| Crystal | Symmetry | Case | Functional | Binding energy Eb ((Sr_{Hf}–Sr_{Hf})^0 formed from Sr_{Hf}^0 + Sr_{Hf}^0, > 0 is attractive) [eV] | Binding energy Eb ((Sr_{Hf}–Sr_{Hf})^- formed from Sr_{Hf}^- + Sr_{Hf}^0, > 0 is attractive) [eV] | Binding energy Eb ((Sr_{Hf}–Sr_{Hf})^2- formed from Sr_{Hf}^2- + Sr_{Hf}^0, > 0 is attractive) [eV] | Binding energy Eb ((Sr_{Hf}–Sr_{Hf})^4- formed from Sr_{Hf}^2- + Sr_{Hf}^2-, > 0 is attractive) [eV] |
|---|---|---|---|---|---|---|---|
| orthorhombic hafnium(IV) oxide (HfO2) | Pca21 | complex formed by a substitutional strontium impurity at the hafnium site and a substitutional strontium impurity at the hafnium site | hybrid DFT (HSE06) | 0.24 | 0.62 | 0.56 | -0.61 |